Simulation summary

Compound & System & Method & Remark & Result \\
\hline
a free-standing (001) film of 5 cation layers cut from non-polar orthorhombic (Pbcn) Hf0.5Zr0.5O2 & indexed on a 5.0 × 5.7 × 5.2 Å cell, Hf and Zr in alternate planes, bare & r2SCAN+rVV10 & not checked against measurements & mean bond length of O bound to 2 cations (at the surface) 1.97 Å; mean Bader charge of O bound to 2 cations (at the surface) -1.26 e; mean bond length of O bound to 3 cations (at the surface) 2.15 Å; mean Bader charge of O bound to 3 cations (at the surface) -1.37 e \\
a free-standing (111) film of 5 cation layers cut from polar orthorhombic (Pca21) ZrO2 & polar axis c, with 1 × (NH2⁻ added on the positive face and H⁺ added on the negative face) per 46 Å² cell & r2SCAN+rVV10 & not checked against measurements & mean bond length of O bound to 2 cations (at the polarization's negative face) 2.01 Å; mean Bader charge of O bound to 2 cations (at the polarization's negative face) -1.28 e; mean bond length of O bound to 3 cations (at the polarization's negative face) 2.16 Å; mean Bader charge of O bound to 3 cations (at the polarization's negative face) -1.34 e; mean bond length of O bound to 4 cations (at the polarization's negative face) 2.19 Å; mean Bader charge of O bound to 4 cations (at the polarization's negative face) -1.34 e \\
unsupported 5-cation-layer (101) slab cleaved from ferroelectric o-HfO2 (Pca21) & c as the polar axis, unpassivated & r2SCAN+rVV10 & not checked against measurements; it may have no barrier to the lower form; only metastable & mean bond length of O bound to 2 cations (at the polarization's positive face) 1.99 Å; mean Bader charge of O bound to 2 cations (at the polarization's positive face) -1.26 e; mean bond length of O bound to 3 cations (at the polarization's positive face) 2.14 Å; mean Bader charge of O bound to 3 cations (at the polarization's positive face) -1.34 e \\